| Crystal | Case | Theory | Remark | B_VRH [GPa] | G_VRH [GPa] |
|---|---|---|---|---|---|
| polar orthorhombic (Pca21) ZrO2 with S on 6.25% of the anion sites | Zr32O60S4 cell at its equilibrium lattice parameters | LDA | not checked against measurements | 205 | 82 |
| polar orthorhombic (Pca21) ZrO2 with Sc on 6.25% of the cation sites, compensating vacancies on 1.56% of the O sites and uncompensated vacancies on 3.12% of the O sites | stress-free, one quasi-random Zr30Sc2O61 cell | r2SCAN | not checked against measurements | 197 | 95 |